Calculated properties

| Compound | Symmetry | System | Functional | Remark | Result |
|---|---|---|---|---|---|
| olivine-type Mg$_2$SiS$_4$ | - | point defect Si$_{\mathrm{S}}$, 8d site (0.17, 0.52, 0.25) | hybrid DFT (HSE06) | further charges may be stable | transition level above valence band (0/-1) 2.59 eV; transition level below conduction band (0/-1) 1.44 eV; transition level above valence band (-1/-2) 3.38 eV; transition level below conduction band (-1/-2) 0.64 eV |
| Sn$_7$GeO$_{16}$ | No. 71 | interchange of one Ge atom and one Sn atom, charge: 0 | DFT (r2SCAN) | - | energy to exchange two nearby atoms -0.14 eV |
| diamond (C) | - | O$_{\mathrm{C}}$–Va$_{\mathrm{C}}$ center | hybrid DFT (HSE06) | - | transition level above valence band (+2/+1) 0.32 eV; transition level below conduction band (+2/+1) 4.99 eV; transition level above valence band (+1/0) 1.74 eV; transition level below conduction band (+1/0) 3.56 eV; transition level above valence band (0/-1) 2.94 eV; transition level below conduction band (0/-1) 2.36 eV |
| CuPt-ordered InGaP2 | R3m | Mg on Ga's site, in the growth that favours it most | r2SCAN with HSE06 band edges | - | formation energy with Fermi level in mid gap 0.21 eV |
| Yb$_2$Ru$_2$O$_7$ pyrochlore | - | (100) surface plane, top layer half a plane of Yb$_2$Ru$_2$, then O | DFT (r2SCAN) | - | outer atoms move out from slab middle (Yb) -0.42 Å; outer atoms move out from slab middle (Ru) -0.91 Å |
| HfZrO$_4$ | No. 7 | Al$_{\mathrm{Zr}}$–Ta$_{\mathrm{Hf}}$ center, alloy in an ordered configuration | hybrid DFT (HSE06) | some electrons of Al_Zr–Ta_Hf(-5) may be the host's own; Al_Zr–Ta_Hf(-5) may not be converged | net spin moment (charge -5) 1 μB |
| Li6Ho(BO3)3 | P21/c | N on O's site, site 4e at 0.35 0.69 0.16 | r2SCAN with HSE06 band edges | - | emission width at 300 K (electron capture at charge 0) 0.86 eV |
| YPS | No. 62 | point defect Cl$_{\mathrm{S}}$, 4c site (0.49, 0.25, 0.69) | hybrid DFT (HSE06) | - | transition level above valence band (+1/0) 0.89 eV; transition level below conduction band (+1/0) 0.01 eV |
| C15 HfCo2 | Fd-3m | (110) surface, ending in half a plane of Co over HfCo | DFT (r2SCAN) | - | mean surface energy 2.63 J/m²; mean tensile surface stress averaged over directions 1.2 N/m |
| Cd2SiO4 | Fddd | (010) surface, ending in 2 O over Cd | DFT (r2SCAN) | - | filled surface states above valence top 0.49 eV; tensile surface stress averaged over directions 0.6 N/m |
| δ-SrSiO$_3$ | - | point defect Si$_{\mathrm{i}}$, in the growth regime where the defect forms most readily | r2SCAN with HSE06 band edges | - | formation energy with Fermi level at valence band top (charge -2) 14.74 eV |
| LiPaI$_4$ | No. 12 | - | hybrid DFT (HSE06) | - | calculated layer band gap 0.84 eV |